DFT results

Ti adatom on bare RuAl(110) | transition-state theory on r2SCAN+rVV10 with rev-vdW-DF2's prefactor (remark: this method missed its lab check on barriers; the program warned about an electronic state; the slab's magnetism may be an artefact) | rate per path of hopping in the second easiest direction (25 °C) 3.6e-09 s⁻¹ | rate per path of hopping in the second easiest direction (100 °C) 6.5e-05 s⁻¹ | rate per path of hopping in the second easiest direction (250 °C) 4.7 s⁻¹ | rate per path of hopping in the second easiest direction (400 °C) 2300 s⁻¹
reaction NiCl2* + H* → NiCl* + HCl* on Ni-terminated δ-Ni2Si(100) (axes b < a < c) precovered with 11.5 H per nm², 1.05 nm² cell | harmonic transition-state theory on rev-vdW-DF2 (remark: this method missed its lab check on clean surfaces' barriers; an adsorbed state may be short-lived; the layer rearranges into a higher form than its reference, and a lower one may exist; the path's real top is probably higher; only an estimate, as no saddle converged) | log10 of the backward rate constant in s⁻¹ (300 °C, per site at unit coverages) 5.8
reaction Rh(C2H4)2(Cp)* → Rh(cyclo[CCHCHCHCH])(C2H4)2* + H* on Rh(111) precovered with 7.6 CO per nm², 1.57 nm² cell | harmonic transition-state theory on r2SCAN+rVV10//rev-vdW-DF2 (remark: the same calculation in rev-vdW-DF2 missed its lab check on clean surfaces' barriers; the slab's lower magnetic state isn't used; may be too fast, as any rise to the separated fragments isn't counted) | log10 of the forward rate constant in s⁻¹ (200 °C) 3.9 | log10 of the forward rate constant in s⁻¹ (300 °C) 5.5 | log10 of the forward rate constant in s⁻¹ (400 °C) 6.7
complex of one nitrogen vacancy and 2 hydrogen atoms near the interface of Al₂O₃ on Al₀.₂₅Ga₀.₇₅N(0001), 1.5 Å into the Al0.25Ga0.75N from interface 1, the Ga face, (0001), of Al0.25Ga0.75N against Al2O3 | HSE06 (remark: one site in one model; the defect moves or rebonds away from this site; includes a wider rearrangement of the stack; a lower state of another sort isn't counted; an unsure charge correction; its depth differs with its charge; not checked against measurements) | passivation reaction energy (negative if exothermic) exchanging atoms with H2 molecules (Fermi level at mid-gap of Al0.25Ga0.75N) 0.64 eV
Al(Me-amd)(C2H5)2 adsorbed on Al/Co-terminated CoAl(110), Me-amd: N,N'-dimethylacetamidinate | rev-vdW-DF2 (remark: this method missed its lab check on binding energies) | harmonic free energy of adsorption at 10 Pa (200 °C) -0.27 eV | harmonic free energy of adsorption at 10 Pa (300 °C) 0.08 eV
ZnEt2 adsorbed on bare monoclinic WO3(001), coverage 0.92 per nm², reacted: split into ZnC2H5 (on O) and C2H5 (on O), 1 Zn-C bond opened | rev-vdW-DF2//r2SCAN+rVV10 (remark: not checked against measurements; electrons probably enter the slab's conduction band, so it's sensitive to the cell and method; other products may be lower) | reactive adsorption energy from the gas (negative if exothermic) -1.75 eV
HfZrO₄ (Pc), Si-Ta pair (Si_Hf–Ta_Hf), polar orthorhombic phase, Hf and Zr in alternate (001) planes, charge 0, spin 1/2, about C1 symmetry, nucleus: Zr with 7 O at 2.06 to 2.26 Å, 3.35 Å from the atom with the most spin | PBEsol on HSE06 geometries (remark: not checked against measurements; this charge is never the stable one; the sign means little, as η is near 1) | quadrupole coupling eQVzz/h of ⁹¹Zr -20.3 MHz
monoclinic ZrO₂, Ti-vacancy pair (Ti_Zr–V_O), charge 0, spin 1, on the O site with 3 Zr at a mean 2.09 Å, about C1 symmetry, nucleus: Ti with 6 O at 2.04 to 2.28 Å, part of the defect and with the most spin | HSE06 (remark: not checked against measurements; the sign means little, as η is near 1) | quadrupole coupling eQVzz/h of ⁴⁷Ti 39.2 MHz | field-gradient asymmetry η 0.97
a-La₂Si₂O₇, reaction Si-O + CH3OH → Si-OCH3 + H-O of one molecule with one Si-O bond, at one 1.64 Å bond picked as typical, with the attacked Si bonded to 4 O, and the leaving O to 1 Si and 2 La at angles of 95° and 118° to the bond, in the product | r2SCAN+rVV10 (remark: a learned potential made the glass; other bonds change too; the molecule splits at another bond first) | distance from the attacked Si to the leaving O 3.27 Å | distance from the attacked Si to the molecule's O 1.72 Å | distance from the molecule's O to the transferred H 2.82 Å | distance from the leaving O to the transferred H 0.98 Å
HBr/GaAs(100)(2×2) with As–S dimer termination, coverage 0.78 per nm², intact | ωB97M-V//r2SCAN+rVV10 (remark: not checked against measurements) | adsorption energy (negative if bound) -0.35 eV
monoclinic HfO₂, Nb-vacancy pair (Nb_Hf–V_O), charge -3, spin 1, on the O site with 3 Hf at a mean 2.08 Å, about C1 symmetry, nucleus: Hf with 7 O at 2.04 to 2.26 Å, 3.85 Å from the atom with the most spin | PBEsol on HSE06 geometries (remark: hardly checked against measurements for such a metal; the ground state is unsure; the isotropic part lacks core polarization) | isotropic ¹⁷⁷Hf hyperfine coupling a 6.34 MHz | axial ¹⁷⁷Hf hyperfine coupling b (A∥ = a + 2b) 0.24 MHz
Q³ α-cristobalite SiO₂(101) surface (4.9 SiOH nm⁻²), band of the symmetric Ge-O stretch of OH bonded to Ge (one mode per cell) at the reacting site before the step Ge-O-H* + HfCl4 → Ge-O-HfCl3* + HCl (earlier: GeCl4 binds at O-H and loses Cl as HCl, then H2O replaces the grafted group's Cl with OH, releasing HCl (three times)), 1.6 nm² cell | PBEsol (remark: not checked against measurements; less sure, as it couples to atoms that were held; rough, from few k-points) | infrared intensity (per cell, summed over both in-plane directions) 13 km/mol
clean Ta-terminated θ-TaN(0001), ordered monolayer of the carboxylic acid C13H26O2 (R-COOH → RCOO* + ½ H2, R = dodecyl) | rev-vdW-DF2 (remark: not checked against measurements; the uncoated surface has a lower, rebuilt form; a small difference, which magnifies errors; at one density or more, a carboxylate has bent over, and binds through its carbon too) | reaction energy per added molecule (on going from 3.84 to 4.48 per nm², negative if favourable) -3.4 eV | reaction energy per added molecule (on going from 4.48 to 5.38 per nm², negative if favourable) -2.0 eV
rutile SnO₂, clean (110) surface, ordered monolayer of the carboxylic acid C5H10O2 (R-COOH → RCOO* + H*, R = butyl, H* on a surface anion) | r2SCAN+rVV10 on rev-vdW-DF2 geometries (remark: not checked against measurements; sensitive to the slab's thickness; a small difference, which magnifies errors; at one density or more, not every molecule is bonded to the surface; at one density or more, protons moved, so the layer isn't quite the equation's product) | reaction energy per added molecule (on going from 3.11 to 4.66 per nm², negative if favourable) -1.0 eV
the aqueous cleavage of the Si-O bond of Si(CH3)2(OH)-OSi(OH)3 (a cluster model of a low-k organosilicate) by H3PO4 with H3O⁺, 3 further explicit waters, etchant at 1 mol/L, its parts already together, associative path | r2SCAN-D4/SMD//B3LYP-D4 (remark: this method missed its lab check) | Gibbs energy of the reactant complex relative to the separated reactants (25 °C) 11.6 kJ/mol | Gibbs energy of the first transition state relative to the separated reactants (Si-O forms, 25 °C) 61.7 kJ/mol | Gibbs energy of the intermediate relative to the separated reactants (adduct, 25 °C) 51.3 kJ/mol | Gibbs energy of the second transition state relative to the separated reactants (Si-O breaks and 2 H transfers, 25 °C) 94.8 kJ/mol | Gibbs energy of the product complex relative to the separated reactants (25 °C) 14.1 kJ/mol
oxygen vacancy with 2 incorporated fluorine atoms near the interface of monoclinic HfO₂(001) on amorphous SiO₂, 1.5 Å into the monoclinic HfO2 from interface 1 | HSE06 (remark: one site in one model; a lower state of another sort isn't counted; not checked against measurements) | passivation reaction energy (negative if exothermic) exchanging atoms with F2 molecules (Fermi level at mid-gap of monoclinic HfO2) -9.00 eV | passivation reaction energy (negative if exothermic) from 2 HF, releasing H2 (Fermi level at mid-gap of monoclinic HfO2) -3.19 eV